Calculated properties

compound & functional & result \\
\hline
I diffusion along the Si³⁺-Si³⁺-O path in amorphous SiO2 containing an oxygen vacancy (entry 3, Si-Si distance 2.32 Å, Si-O-Si angle 119°) & r2SCAN (VASP, relaxed, arrangements: 3, force limit: 0.015, mesh: 1, spin orbit: False) & formation energy referenced to the atom in crystalline Si -1.77 eV \\
O adsorbed on monolayer Co on Tc(0001) & the mean of r2SCAN and BEEF-vdW & adsorption energy of atomic oxygen at 1/4 monolayer coverage -2.66 eV; frequency of the oxygen vibration normal to the surface at 1/4 ML coverage 406 cm^-1; energy change on swapping the surface and subsurface layers under oxygen -0.15 eV/atom \\
Co Σ11(113) grain boundary with Si substituted at the tight site & r2SCAN & E_seg per defect 0.19 eV; EGB 0.85 J/m²; excess volume ΔV/A 1.06 angstrom; area-specific resistance 0.743 fΩ m² \\
the insertion of B(OH) into H3Ge-OH & r2SCAN (PySCF) & insertion TS energy relative to isolated reactants 4.23 kJ mol⁻¹ \\
Sn for Si in plane 4 (site 1, with 4 Si as neighbours) at a contact of amorphous Mo0.33Si0.67 on Si, sample 3 & r2SCAN (VASP, relaxed, force limit: 0.01, spin orbit: False) & ΔE_seg (bulk reference) 0.26 eV; change in electron Schottky barrier height -0.06 eV; added volume ΔV from the dopant 6.60 Å^3 \\
a Σ3(111) grain boundary in Mo with C in hole 1 & r2SCAN & E_seg per defect -2.16 eV; excess volume ΔV/A 0.450 angstrom \\
interstitial Sn in the amorphous film of an a-Ti0.50Si0.50/Si contact (site 1, 4 Ti and 5 Si neighbors, sample 23) & r2SCAN (VASP, relaxed) & ΔE_seg (bulk reference) -0.31 eV; change in electron Schottky barrier height -0.251 eV; added volume ΔV from the dopant 18.0 Å^3 \\
Mo Σ3(111) GB + O (interstitial, site 1) & r2SCAN (VASP, on a learned potential's structure, cutoff ev: 450, mesh ang: 32, semicore: True) & E_seg per defect -2.48 eV \\
oxygen on the (0001) face of technetium subjected to +9% strain & BEEF-vdW (VASP, free layers: 2, k points: 12, layers: 4) & adsorption energy of atomic oxygen at 1/4 monolayer coverage -3.89 eV; incremental adsorption energy of O from 1/4 to 1/2 ML coverage -3.47 eV; incremental adsorption energy of O from 1/2 to 1 ML coverage -2.83 eV \\
H jump along Si⁰–Si³⁺–O at Si(110)/SiO2 (model H, entry 52, d_Si–Si = 2.31 Å, θ_Si–O–Si = 146°) & r2SCAN (CP2K, relaxed, arrangements: 3, test path: True) & Em 1.16 eV \\
oxygen on the (111) face of aluminum subjected to -4.8% strain & HSE06 (VASP, free layers: 3, k points: 16, layers: 7) & incremental adsorption energy of O from 1/2 to 1 ML coverage -4.53 eV \\
C-doped Rh Σ9(221) grain boundary (interstitial site 1) & r2SCAN (our DFT code, on a learned potential's structure, mesh ang: 32) & E_seg per defect -0.0300 eV \\
Mo Σ11(113) GB + S_i (site 3) + Mo vacancy (loose site) & LDA (Quantum ESPRESSO, on a learned potential's structure) & E_seg per defect -0.43 eV \\
(11-21) GB in Ru with O inserted in interstice 1 & r2SCAN (our DFT code, on a learned potential's structure, grain ang: 13, mesh ang: 32, relaxed ang: 9) & E_seg per defect -0.74 eV; EGB 0.45 J/m² \\
oxygen on a monolayer of Ru on Pt(111), after 30 L of O2 at 400 K & kinetic Monte Carlo on BEEF-vdW (VASP) & O adatom coverage 0.71 ML \\
a Σ13(134) grain boundary in Mo & r2SCAN (our DFT code, on a learned potential's structure, mesh ang: 45) & EGB 1.97 J/m² \\
oxygen on the (0001) face of rhenium subjected to -0.4% strain & r2SCAN (our DFT code, cutoff ev: 450, free layers: 3, k points: 12, layers: 7) & adsorption energy of atomic oxygen at 1/4 monolayer coverage -3.78 eV; change in work function at a coverage of 1/4 monolayer -0.02 eV \\
In for Si in plane 5 (site 3, with 4 Si as neighbours) at a contact of amorphous Ti0.50Si0.50 on Si, sample 8 & r2SCAN & added volume ΔV from the dopant 6.56 Å^3; E_res after dopant removal 0.00081 eV; absolute residual volume change after dopant removal 0.060 Å^3 \\
Si hopping along Si²⁺-Si³⁺-O at a Si(110)/SiO2 interface, model B (entry 9: Si-Si 2.30 Å, Si-O-Si 127°) & PET-MAD (a learned potential) & formation energy referenced to the atom in crystalline Si 4.53 eV \\
O adsorbed on monolayer Co on Cu(111) & BEEF-vdW (VASP, free layers: 2, layers: 4) & adsorption energy of atomic oxygen at 1/4 monolayer coverage -2.90 eV; frequency of the oxygen vibration normal to the surface at 1/4 ML coverage 433 cm^-1 \\
the insertion of AlH into H3Si-SH & ωB97M-V (PySCF, def2-TZVPD) & binding energy Eb of the complex 33.92 kJ mol⁻¹ \\
arsenic impurity occupying silicon site 1 in plane 1, surrounded by 4 Si, at an amorphous Pt0.50Si0.50 contact on silicon (sample 1) & HSE06 (VASP, unrelaxed) & ΔE_seg (bulk reference) -0.82 eV; change in electron Schottky barrier height -0.425 eV \\
B for Si in plane 3 (site 1, with 4 Si as neighbours) at a contact of amorphous Ti0.50Si0.50 on Si, wide sample 1 & r2SCAN (our DFT code, on VASP's structure) & ΔE_seg (bulk reference) -0.91 eV; change in electron Schottky barrier height 0.156 eV \\
P in a void of the film (site 1, with 4 Ti, 2 Ge and 1 Si as neighbours) at a contact of amorphous Ti0.62(Si,Ge)0.38 on Si0.5Ge0.5, sample 4 & a tunnelling model on HSE06 + SOC & log₁₀(ρc in Ω·cm²) -8.58 \\